S_N in h-BN (chemical potentials referenced to the elemental phases) was studied in r2SCAN+rVV10 with HSE06 band edges (remark: not converged with the cell's size; not checked against measurements), where its energy of defect formation with the Fermi level at the gap centre equals 4.79 eV and its stable charge state q at midgap E_F equals 1 e.
Sn_Zr in ZrO2 (Pca2_1, No. 29) (chemical potentials referenced to the elemental phases) was studied in hybrid DFT (HSE06) (remark: a hybrid suits this metal reservoir poorly; not checked against measurements), where its energy of defect formation with the Fermi level at the gap centre equals 6.24 eV, its stable charge state q at midgap E_F equals 0.00 e, its E_form at the VBM (q = 0) equals 6.24 eV and its E_form at the VBM (q = -2) equals 14.90 eV.
Within rev-vdW-DF2 with HSE06 band edges, Cl_i in rhombohedral AlF3 (chemical potentials referenced to the elemental phases) (remark: a lower state may be missing; the guest may have taken a host atom's site; not checked against measurements) is found to have an energy of defect formation with the Fermi level at the gap centre of 4.57 eV and a stable charge state q at midgap E_F of -1 e.
Within rev-vdW-DF2 with HSE06 band edges, B_i in beta-Si3N4 (chemical potentials referenced to the elemental phases) (remark: a lower state may be missing; the guest may have taken a host atom's site; not checked against measurements) is found to have an energy of defect formation with the Fermi level at the gap centre of 4.49 eV and a stable charge state q at midgap E_F of 1 e.
Within hybrid DFT (HSE06), Zr_Sr in cubic SrTiO3 (chemical potentials referenced to the elemental phases) (remark: a hybrid suits this metal reservoir poorly; not checked against measurements) is found to have an energy of defect formation with the Fermi level at the gap centre of -1.99 eV, a stable charge state q at midgap E_F of 2 e and an E_form at the VBM (q = +2) of -5.33 eV.
Li on Sn's site in rutile SnO2 (P42/mnm) (with the pure elements as reservoirs) was studied in rev-vdW-DF2 with HSE06 band edges (remark: not checked against measurements), where its energy of defect formation with the Fermi level at the gap centre equals 5.97 eV and its stable charge state q at midgap E_F equals -1 e.
Within r2SCAN+rVV10 with HSE06 band edges, N_O in alpha-SnO (P4/nmm, No. 129) (chemical potentials referenced to the elemental phases) (remark: an unsure finite-size correction; not checked against measurements) is found to have an energy of defect formation with the Fermi level at the gap centre of 3.28 eV and a stable charge state q at midgap E_F of -1 e.
W on Zn's site in zinc-blende ZnSe (F-43m) (with the pure elements as reservoirs) was studied in rev-vdW-DF2 with HSE06 band edges (remark: not checked against measurements), where its energy of defect formation with the Fermi level at the gap centre equals 4.24 eV and its stable charge state q at midgap E_F equals 2 e.
Within r2SCAN with HSE06 band edges, Mg_Ga in α-Ga2O3 (chemical potentials referenced to the elemental phases) (remark: not checked against measurements) is found to have an energy of defect formation with the Fermi level at the gap centre of -0.76 eV and a stable charge state q at midgap E_F of -1 e.
Mg_Ge in alpha-GeTe (chemical potentials referenced to the elemental phases) was studied in r2SCAN+rVV10 with HSE06 band edges (remark: not checked against measurements), where its energy of defect formation with the Fermi level at the gap centre equals -1.61 eV and its stable charge state q at midgap E_F equals 0.00 e.
Within hybrid DFT (HSE06), Ge_Cd in hexagonal CdS (chemical potentials referenced to the elemental phases) (remark: not checked against measurements) is found to have an energy of defect formation with the Fermi level at the gap centre of 1.24 eV, a stable charge state q at midgap E_F of 2 e, an E_form at the VBM (q = +2) of -0.99 eV and an E_form at the VBM (q = 0) of 2.01 eV.
Within rev-vdW-DF2 with HSE06 band edges, Cr_i in 3C-SiC (chemical potentials referenced to the elemental phases) (remark: a lower state may be missing; not checked against measurements) is found to have an energy of defect formation with the Fermi level at the gap centre of 5.31 eV and a stable charge state q at midgap E_F of 1 e.
Within r2SCAN with HSE06 band edges, O_i in w-AlN (chemical potentials referenced to the elemental phases) (remark: a lower state may be missing; not checked against measurements) is found to have an energy of defect formation with the Fermi level at the gap centre of 1.42 eV and a stable charge state q at midgap E_F of 0.00 e.
Re_Ga in wurtzite GaN (P6_3mc, No. 186) (chemical potentials referenced to the elemental phases) was studied in rev-vdW-DF2 with HSE06 band edges (remark: not checked against measurements), where its energy of defect formation with the Fermi level at the gap centre equals 3.61 eV and its stable charge state q at midgap E_F equals 2 e.
Within r2SCAN+rVV10 with HSE06 band edges, Gd_In in cubic InAs (F-43m, No. 216) (chemical potentials referenced to the elemental phases) (remark: the guest's 4f shell is frozen; not checked against measurements) is found to have an energy of defect formation with the Fermi level at the gap centre of -1.16 eV and a stable charge state q at midgap E_F of 0.00 e.
B_Se in GeAsSe (Pnna, No. 52) (chemical potentials referenced to the elemental phases) was studied in r2SCAN+rVV10 with HSE06 band edges (remark: not checked against measurements), where its energy of defect formation with the Fermi level at the gap centre equals 3.21 eV and its stable charge state q at midgap E_F equals 0.00 e.
Within r2SCAN with HSE06 band edges, Ba on Mg's site in MgAl2O4 spinel (Fd-3m) (with the pure elements as reservoirs) (remark: not converged with the cell's size; not checked against measurements) is found to have an energy of defect formation with the Fermi level at the gap centre of 4.12 eV and a stable charge state q at midgap E_F of 0.00 e.
Within r2SCAN with HSE06 band edges, Al_i in alpha-quartz GeO2 (chemical potentials referenced to the elemental phases) (remark: a lower state may be missing; an unsure finite-size correction; not checked against measurements) is found to have an energy of defect formation with the Fermi level at the gap centre of -2.39 eV and a stable charge state q at midgap E_F of 3 e.
H_i in FeSi-type RuSi (chemical potentials referenced to the elemental phases) was studied in hybrid DFT (HSE06) (remark: an unsure finite-size correction; not checked against measurements), where its energy of defect formation with the Fermi level at the gap centre equals 0.79 eV, its stable charge state q at midgap E_F equals 1 e, its E_form at the VBM (q = +1) equals 0.41 eV and its E_form at the VBM (q = 0) equals 0.95 eV.
Ar_i in C-type Y2O3 (chemical potentials referenced to the elemental phases) was studied in r2SCAN with HSE06 band edges (remark: a lower state may be missing; not checked against measurements), where its energy of defect formation with the Fermi level at the gap centre equals 4.24 eV and its stable charge state q at midgap E_F equals 0.00 e.
Sr_Ti in anatase (TiO2) (chemical potentials referenced to the elemental phases) was studied in hybrid DFT (HSE06) (remark: a hybrid suits this metal reservoir poorly; not checked against measurements), where its energy of defect formation with the Fermi level at the gap centre equals 6.55 eV, its stable charge state q at midgap E_F equals -2 e, its E_form at the VBM (q = 0) equals 6.99 eV and its E_form at the VBM (q = -2) equals 10.23 eV.
Ca_Hf in ferroelectric orthorhombic HfO2 (chemical potentials referenced to the elemental phases) was studied in r2SCAN with HSE06 band edges (remark: not checked against measurements), where its energy of defect formation with the Fermi level at the gap centre equals 2.88 eV and its stable charge state q at midgap E_F equals -2 e.
Mo_Li in LiNbO3-type LiTaO3 (chemical potentials referenced to the elemental phases) was studied in rev-vdW-DF2 with HSE06 band edges (remark: an unsure finite-size correction; not checked against measurements), where its energy of defect formation with the Fermi level at the gap centre equals 1.12 eV and its stable charge state q at midgap E_F equals 4 e.
B on P's site in zinc-blende AlP (F-43m) (with the pure elements as reservoirs) was studied in r2SCAN with HSE06 band edges (remark: not checked against measurements), where its energy of defect formation with the Fermi level at the gap centre equals 4.04 eV and its stable charge state q at midgap E_F equals -1 e.